Relaxed structures from a DFT study of the aqueous equilibrium [Fe(H2O)6]³⁺ + C5H10NO2S⁻ ⇌ [Fe(C5H11NO2S)(OH)(H2O)4]²⁺ + H2O; ligand, in any protonation state: L-methioninate

They can include metastable forms and fragments. Learned potentials proposed many of the starting structures.

A dissolved species (5 C, 1 Fe, 18 H, 1 N, 6 O and 1 S atoms, charge +2, sextet), relaxed in B3LYP-D4 in a continuum of water:
32
pbc="F F F"
Fe 0.874 -1.003 1.044
N -0.118 3.691 -1.3
C -0.471 2.503 -0.471
C -1.507 1.652 -1.231
C -1.979 0.377 -0.531
S -0.905 -1.079 -0.834
C -2.001 -2.406 -0.276
C 0.79 1.706 -0.164
O 0.678 0.945 0.868
O 1.771 1.758 -0.912
H -0.959 4.229 -1.554
H 0.515 4.329 -0.797
H -0.901 2.875 0.468
H -2.393 2.29 -1.377
H -1.114 1.417 -2.235
H -2.953 0.088 -0.95
H -2.096 0.514 0.553
H -2.875 -2.443 -0.94
H -2.306 -2.233 0.764
H -1.432 -3.342 -0.351
O -0.304 -1.283 2.426
O 2.411 -0.873 -0.479
O 1.139 -3.067 0.645
O 2.594 -0.904 2.307
H 0.355 3.414 -2.174
H -0.477 -2.178 2.76
H 2.457 0.054 -0.811
H 2.38 -1.45 -1.259
H 2.04 -3.364 0.432
H 0.807 -3.672 1.33
H 3.44 -1.157 1.901
H 2.54 -1.386 3.149

A dissolved species (5 C, 1 Fe, 20 H, 1 N, 7 O and 1 S atoms, charge +2, sextet), relaxed in B3LYP-D4 in a continuum of water:
35
pbc="F F F"
Fe 1.762 1.16 -2.143
N -1.571 -1.126 0.051
C -1.503 0.232 0.67
C -1.12 0.139 2.153
C -2.228 -0.366 3.08
S -2.812 -2.08 2.818
C -1.332 -3.027 3.271
C -0.517 1.104 -0.11
O -0.501 2.325 0.131
O 0.231 0.5 -0.948
H -0.637 -1.554 -0.011
H -1.959 -1.095 -0.901
H -2.502 0.679 0.567
H -0.205 -0.467 2.255
H -0.862 1.156 2.482
H -1.896 -0.281 4.126
H -3.131 0.254 2.965
H -0.493 -2.809 2.595
H -1.044 -2.81 4.309
H -1.598 -4.09 3.182
O 1.959 -0.917 -2.569
O 2.961 0.885 -0.414
O 0.275 1.354 -3.634
O 3.171 1.616 -3.227
O 1.334 3.102 -1.542
H -2.173 -1.742 0.638
H 1.173 -1.454 -2.368
H 2.213 -1.141 -3.48
H 2.595 0.289 0.262
H 3.873 0.587 -0.574
H -0.524 0.815 -3.506
H 0.564 1.202 -4.549
H 3.784 0.961 -3.598
H 2.081 3.588 -1.154
H 0.63 3.01 -0.827

A dissolved species (5 C, 1 Fe, 16 H, 1 N, 5 O and 1 S atoms, charge +2, sextet), relaxed in B3LYP-D4 in a continuum of water:
29
pbc="F F F"
Fe 0.818 0.631 -0.769
N -0.464 -1.056 -0.941
C -1.834 -0.617 -0.586
C -2.092 -0.721 0.928
C -1.467 0.359 1.81
S 0.342 0.577 1.726
C 0.975 -0.992 2.365
C -1.996 0.835 -1.053
O -0.876 1.517 -1.084
O -3.088 1.318 -1.312
H -0.428 -1.331 -1.929
H -0.188 -1.885 -0.405
H -2.575 -1.24 -1.107
H -1.784 -1.725 1.26
H -3.18 -0.66 1.086
H -1.692 0.156 2.868
H -1.865 1.358 1.577
H 0.63 -1.095 3.404
H 0.634 -1.842 1.761
H 2.07 -0.924 2.34
O 1.343 0.582 -2.802
O 2.545 -0.476 -0.463
O 1.899 2.382 -0.466
H 2.574 2.6 -1.133
H 0.634 0.745 -3.448
H 2.509 -1.422 -0.241
H 1.846 -0.185 -3.128
H 3.294 -0.096 0.03
H 1.414 3.207 -0.286

A dissolved species (5 C, 1 Fe, 18 H, 1 N, 6 O and 1 S atoms, charge +2, sextet), relaxed in B3LYP-D4 in a continuum of water:
32
pbc="F F F"
Fe -0.519 0.539 1.761
N 2.747 -0.613 -2.211
C 1.63 0.2 -1.643
C 0.255 -0.347 -2.067
C -0.209 -1.625 -1.354
S -1.183 -1.443 0.187
C -2.776 -0.896 -0.472
C 1.748 0.246 -0.125
O 0.907 1.036 0.433
O 2.541 -0.493 0.473
H 2.74 -1.583 -1.864
H 2.69 -0.645 -3.239
H 1.749 1.216 -2.043
H -0.479 0.46 -1.939
H 0.297 -0.55 -3.149
H -0.864 -2.207 -2.018
H 0.628 -2.285 -1.08
H -2.658 0.019 -1.065
H -3.197 -1.707 -1.081
H -3.427 -0.696 0.389
O -1.88 0.046 2.89
O 0.933 -0.673 2.661
O 0.195 2.165 2.951
O -1.73 1.865 0.657
H 3.663 -0.213 -1.964
H -2.82 0.149 2.674
H 1.723 -0.772 2.074
H 0.705 -1.549 3.012
H 0.759 2.805 2.485
H -0.485 2.689 3.408
H -1.262 2.523 0.116
H -2.422 2.342 1.144

A dissolved species (5 C, 1 Fe, 18 H, 1 N, 6 O and 1 S atoms, charge +2, sextet), relaxed in B3LYP-D4 in a continuum of water:
32
pbc="F F F"
Fe 1.725 -0.729 -0.301
N -2.395 -1.843 0.393
C -2.29 -0.647 -0.498
C -2.379 0.663 0.3
C -1.3 0.956 1.347
S 0.395 1.379 0.806
C 0.139 2.69 -0.413
C -1.001 -0.706 -1.309
O -0.047 -1.41 -0.795
O -0.909 -0.044 -2.345
H -3.236 -1.787 0.985
H -2.462 -2.713 -0.155
H -3.142 -0.692 -1.187
H -2.443 1.482 -0.43
H -3.345 0.654 0.832
H -1.152 0.119 2.046
H -1.636 1.813 1.948
H -0.409 2.325 -1.29
H -0.396 3.527 0.058
H 1.141 3.021 -0.719
O 1.445 -1.334 1.721
O 2.813 -2.142 -0.769
O 3.309 0.545 0.306
O 1.762 0.277 -2.133
H 2.222 -1.225 2.296
H 4.19 0.2 0.08
H 3.462 -2.495 -0.138
H 2.129 1.175 -2.185
H 3.368 0.84 1.231
H 1.172 -2.263 1.818
H 0.845 0.302 -2.508
H -1.576 -1.941 1.01

A dissolved species (5 C, 1 Fe, 18 H, 1 N, 6 O and 1 S atoms, charge +2, sextet), relaxed in B3LYP-D4 in a continuum of water:
32
pbc="F F F"
Fe 0.274 0.116 -1.792
N 0.164 1.006 0.147
C 1.314 0.605 0.996
C 0.942 0.192 2.43
C 0.398 -1.22 2.662
S -1.206 -1.684 1.92
C -2.344 -0.48 2.656
C 2.162 -0.443 0.263
O 1.788 -0.719 -0.96
O 3.138 -0.956 0.792
H -0.733 0.747 0.564
H 0.139 2.023 0.032
H 1.972 1.483 1.075
H 0.251 0.95 2.83
H 1.858 0.271 3.035
H 1.096 -1.98 2.281
H 0.304 -1.385 3.745
H -2.325 -0.577 3.751
H -3.348 -0.732 2.285
H -2.1 0.551 2.367
O -1.365 1.334 -2.28
O -1.002 -1.397 -1.232
O 1.431 1.635 -2.586
O 0.355 -0.824 -3.644
H -2.206 1.131 -1.835
H -1.57 1.413 -3.228
H -1.901 -1.376 -1.604
H -1.104 -1.508 -0.245
H 2.356 1.43 -2.804
H 1.081 2.179 -3.313
H -0.306 -1.501 -3.868
H 0.489 -0.282 -4.441

A dissolved species (5 C, 1 Fe, 16 H, 1 N, 5 O and 1 S atoms, charge +2, sextet), relaxed in B3LYP-D4 in a continuum of water:
29
pbc="F F F"
Fe -1.062 -0.735 -0.625
N 0.951 -0.852 -1.394
C 1.959 -0.499 -0.374
C 2.208 1.023 -0.303
C 1.11 1.86 0.35
S -0.491 1.765 -0.527
C -1.589 2.517 0.696
C 1.417 -0.981 0.956
O 0.202 -1.083 1.138
O 2.307 -1.202 1.881
H 1.101 -0.309 -2.25
H 1.059 -1.835 -1.665
H 2.916 -0.999 -0.58
H 2.418 1.371 -1.327
H 3.127 1.185 0.28
H 0.934 1.566 1.395
H 1.403 2.92 0.342
H -1.294 3.567 0.827
H -1.529 1.973 1.646
H -2.608 2.463 0.29
O -1.142 -2.856 -0.588
O -2.062 -0.549 -2.137
O -2.569 -0.53 0.782
H 1.887 -1.438 2.733
H -1.919 -3.256 -1.013
H -1.042 -3.297 0.273
H -1.768 -0.126 -2.96
H -3.476 -0.733 0.496
H -2.45 -0.932 1.66

A dissolved species (5 C, 1 Fe, 20 H, 1 N, 7 O and 1 S atoms, charge +2, sextet), relaxed in B3LYP-D4 in a continuum of water:
35
pbc="F F F"
Fe -0.166 1.703 1.302
N -1.553 -1.541 1.156
C -0.302 -2.26 0.8
C -0.336 -2.805 -0.639
C -0.45 -1.799 -1.784
S 1.122 -0.942 -2.155
C 0.566 0.097 -3.533
C 0.899 -1.393 1.131
O 0.847 -0.228 1.503
O 2.028 -2.051 1.016
H -1.631 -0.572 0.704
H -1.622 -1.399 2.173
H -0.227 -3.131 1.469
H -1.207 -3.476 -0.69
H 0.549 -3.445 -0.77
H -1.226 -1.043 -1.594
H -0.736 -2.347 -2.694
H -0.249 0.76 -3.21
H 0.233 -0.531 -4.372
H 1.427 0.703 -3.849
O -0.622 3.724 0.808
O -1.586 0.996 0.265
O -0.922 1.626 2.999
O 1.588 2.56 2.217
O 1.177 1.748 -0.406
H -2.37 -2.099 0.877
H 2.79 -1.474 1.228
H 0.144 4.321 0.754
H -1.114 3.845 -0.021
H -1.493 1.076 -0.698
H -1.849 1.342 3.045
H 2.43 2.364 1.775
H 1.717 2.345 3.156
H 1.184 0.892 -0.906
H 0.958 2.434 -1.058

A dissolved species (5 C, 1 Fe, 20 H, 1 N, 7 O and 1 S atoms, charge +2, sextet), relaxed in B3LYP-D4 in a continuum of water:
35
pbc="F F F"
Fe 1.208 -1.503 1.414
N 0.944 0.236 -2.791
C 1.105 1.396 -1.86
C -0.077 2.37 -1.967
C -1.46 1.863 -1.548
S -1.717 1.846 0.264
C -3.464 1.361 0.304
C 1.365 0.89 -0.441
O 1.205 -0.364 -0.256
O 1.698 1.718 0.422
H 0.789 0.561 -3.755
H 0.153 -0.369 -2.529
H 2.011 1.925 -2.186
H -0.139 2.684 -3.021
H 0.191 3.271 -1.395
H -1.677 0.858 -1.942
H -2.216 2.546 -1.96
H -3.605 0.383 -0.177
H -4.08 2.121 -0.197
H -3.755 1.294 1.362
O 2.904 -2.211 1.314
O 0.785 -2.459 3.263
O 1.733 0.176 2.533
O 0.415 -3.116 0.283
O -0.829 -0.876 1.633
H 1.783 -0.359 -2.795
H 3.135 -2.873 0.643
H -0.146 -2.583 3.512
H 1.227 -3.311 3.417
H 1.09 0.421 3.219
H 1.761 0.933 1.872
H 0.834 -3.981 0.433
H -0.544 -3.273 0.304
H -1.55 -1.514 1.507
H -1.079 -0.062 1.121

A dissolved species (5 C, 1 Fe, 16 H, 1 N, 5 O and 1 S atoms, charge +2, sextet), relaxed in B3LYP-D4 in a continuum of water:
29
pbc="F F F"
Fe -0.769 -0.036 -0.987
N 0.144 -1.499 0.25
C -0.238 -1.208 1.652
C 0.732 -0.209 2.308
C 0.578 1.261 1.921
S 0.705 1.694 0.153
C 2.416 1.27 -0.252
C -1.662 -0.637 1.637
O -1.975 -0.006 0.53
O -2.407 -0.718 2.602
H -0.26 -2.394 -0.046
H 1.16 -1.599 0.154
H -0.234 -2.134 2.243
H 0.579 -0.261 3.397
H 1.759 -0.557 2.12
H -0.401 1.663 2.221
H 1.346 1.865 2.427
H 3.074 1.885 0.378
H 2.562 1.53 -1.309
H 2.618 0.204 -0.095
O 0.608 -0.252 -2.524
O -1.89 -1.495 -2.002
O -1.666 1.527 -2.031
H -2.842 -1.543 -1.808
H 0.769 0.49 -3.132
H -2.295 2.107 -1.567
H -1.796 -1.557 -2.968
H 1.462 -0.697 -2.387
H -2.075 1.307 -2.887

A dissolved species (5 C, 1 Fe, 18 H, 1 N, 6 O and 1 S atoms, charge +2, sextet), relaxed in B3LYP-D4 in a continuum of water:
32
pbc="F F F"
Fe -0.448 0.481 -0.883
N -1.237 -0.426 0.923
C -0.705 0.22 2.133
C 0.635 -0.4 2.562
C 1.86 -0.024 1.731
S 1.803 -0.341 -0.062
C 1.686 -2.144 -0.166
C -0.541 1.704 1.799
O -0.519 2.568 2.672
O -0.377 1.948 0.535
H -1.133 -1.444 0.96
H -2.242 -0.245 0.834
H -1.416 0.118 2.964
H 0.51 -1.493 2.6
H 0.844 -0.074 3.592
H 2.746 -0.562 2.1
H 2.082 1.051 1.798
H 0.813 -2.523 0.378
H 1.602 -2.391 -1.233
H 2.61 -2.573 0.244
O 0.519 2.225 -1.803
O -1.59 -1.315 -1.52
O 0.423 -0.154 -2.78
O -2.277 1.331 -1.53
H -2.289 2.302 -1.584
H 1.227 0.269 -3.123
H -1.835 -1.325 -2.461
H 0.355 3.002 -1.242
H -1.146 -2.166 -1.361
H 0.233 2.468 -2.699
H 0.479 -1.094 -3.021
H -2.673 1.007 -2.357

A dissolved species (5 C, 1 Fe, 18 H, 1 N, 6 O and 1 S atoms, charge +2, sextet), relaxed in B3LYP-D4 in a continuum of water:
32
pbc="F F F"
Fe -1.298 -0.075 1.194
N 3.323 -0.212 0.285
C 2.321 0.445 -0.605
C 1.699 -0.619 -1.53
C 0.383 -0.196 -2.195
S -1.095 -0.799 -1.289
C -2.401 0.112 -2.142
C 1.232 1.108 0.239
O 0.69 0.343 1.115
O 0.866 2.26 -0.031
H 2.871 -0.885 0.922
H 3.83 0.474 0.863
H 2.85 1.211 -1.182
H 1.554 -1.551 -0.959
H 2.433 -0.845 -2.317
H 0.303 -0.652 -3.191
H 0.302 0.893 -2.316
H -2.24 1.193 -2.043
H -3.35 -0.173 -1.669
H -2.405 -0.186 -3.2
O -3.057 -0.603 1.209
O -0.611 -1.99 1.776
O -1.237 0.599 3.217
O -1.694 1.894 0.6
H 4.026 -0.726 -0.266
H -3.331 -1.533 1.221
H 0.298 -2.247 1.546
H -1.174 -2.764 1.61
H -1.771 0.089 3.85
H -0.349 0.67 3.607
H -2.152 2.435 1.265
H -0.82 2.331 0.414

A dissolved species with 12 outer waters (5 C, 1 Fe, 44 H, 1 N, 19 O and 1 S atoms, charge +2, sextet), relaxed in B3LYP-D4 in a continuum of water:
71
pbc="F F F"
Fe 1.16 0.933 -0.041
N -2.219 -1.436 1.631
C -1.671 -0.766 2.843
C -1.241 -1.782 3.909
C -2.381 -2.465 4.666
S -3.511 -3.526 3.696
C -2.369 -4.802 3.097
C -0.509 0.143 2.428
O -0.042 0.945 3.256
O -0.107 -0.003 1.229
H -1.501 -2.038 1.171
H -2.53 -0.738 0.916
H -2.465 -0.119 3.245
H -0.566 -2.523 3.453
H -0.645 -1.234 4.655
H -1.96 -3.078 5.478
H -3.04 -1.711 5.125
H -1.623 -4.384 2.407
H -1.864 -5.291 3.943
H -2.978 -5.544 2.561
O 0.694 -0.721 -1.315
O 2.679 -0.219 0.792
O -0.498 1.941 -0.755
O 2.386 1.747 -1.24
O 1.363 2.363 1.456
H -3.015 -2.038 1.901
H -0.132 -0.613 -1.865
H 1.416 -0.982 -1.942
H 2.433 -1.089 1.222
H 3.428 -0.379 0.164
H -1.349 1.486 -0.508
H -0.56 2.073 -1.744
H 3.242 1.276 -1.3
H 2.279 2.72 1.64
H 0.983 1.986 2.291
O 1.944 -2.485 1.973
H 1.196 -2.777 1.397
H 2.607 -3.189 1.914
O -2.745 0.481 -0.382
H -2.551 0.052 -1.245
H -3.614 0.936 -0.485
O -1.56 -0.399 -2.727
H -1.36 0.473 -3.156
H -1.764 -1.021 -3.441
O -0.151 -2.868 0.26
H 0.155 -2.175 -0.37
H -0.288 -3.671 -0.264
O 3.752 3.494 1.732
H 4.491 2.867 1.751
H 3.734 3.849 0.807
O 1.906 2.056 -3.882
H 2.227 1.251 -4.316
H 2.098 1.924 -2.916
O -2.123 4.129 -4.61
H -2.84 3.817 -5.185
H -2.559 4.725 -3.981
O -5.154 1.794 -0.542
H -5.08 2.662 -0.97
H -5.84 1.331 -1.049
O 4.433 -0.242 -1.24
H 3.99 -0.772 -1.942
H 5.38 -0.441 -1.292
O -0.752 2.069 -3.405
H 0.185 2.095 -3.727
H -1.24 2.81 -3.837
O 3.252 4.276 -0.828
H 3.974 4.43 -1.456
H 2.907 3.369 -1.046
O 2.705 -1.476 -2.988
H 2.749 -2.433 -3.144
H 2.649 -1.077 -3.872

A dissolved species with 12 outer waters (5 C, 1 Fe, 42 H, 1 N, 18 O and 1 S atoms, charge +2, sextet), relaxed in B3LYP-D4 in a continuum of water:
68
pbc="F F F"
Fe 0.227 -1.043 0.491
N -0.29 3.976 -1.358
C -0.755 2.638 -0.922
C -1.509 1.935 -2.064
C -2.148 0.591 -1.708
S -1.019 -0.846 -1.837
C -2.222 -2.193 -1.743
C 0.417 1.786 -0.445
O 0.109 0.939 0.465
O 1.537 1.869 -0.976
H -1.102 4.575 -1.634
H 0.2 4.43 -0.552
H -1.434 2.788 -0.073
H -2.326 2.608 -2.365
H -0.845 1.832 -2.938
H -2.952 0.378 -2.426
H -2.58 0.598 -0.696
H -2.92 -2.106 -2.587
H -2.757 -2.15 -0.786
H -1.658 -3.131 -1.814
O -1.401 -1.193 1.412
O 2.038 -0.807 -0.593
O 0.333 -3.054 0.078
O 1.451 -1.205 2.152
H 0.366 3.915 -2.161
H -1.672 -2.074 1.716
H 2.16 0.142 -0.819
H 2.301 -1.34 -1.39
H 1.222 -3.454 -0.13
H -0.068 -3.571 0.833
H 2.295 -1.713 1.977
H 1.012 -1.659 2.923
O 0.208 -2.488 4.154
H 0.787 -2.836 4.849
H -0.414 -1.853 4.606
O 0.849 4.692 1.106
H 1.755 4.352 1.166
H 0.321 4.122 1.714
O 2.793 -2.315 -2.687
H 3.619 -2.033 -3.108
H 2.091 -2.255 -3.386
O -1.428 -0.655 5.265
H -1.716 -0.09 4.505
H -2.247 -1.022 5.633
O -2.564 5.534 -2.008
H -2.838 5.456 -2.936
H -2.449 6.488 -1.868
O 2.749 -4.004 -0.567
H 2.865 -4.95 -0.74
H 2.858 -3.54 -1.433
O -2.047 0.809 3.02
H -2.996 0.982 2.921
H -1.842 0.071 2.375
O -0.749 3.25 2.818
H -1.165 2.354 2.833
H -0.66 3.505 3.747
O 0.728 -2.072 -4.442
H 0.129 -1.454 -3.982
H 0.946 -1.63 -5.278
O -0.871 -4.093 2.207
H -0.886 -5.036 2.425
H -0.485 -3.633 2.992
O 1.807 3.358 -3.317
H 1.868 2.694 -2.597
H 1.488 2.864 -4.087
O 3.629 -2.684 1.698
H 3.429 -3.177 0.868
H 4.426 -2.169 1.502
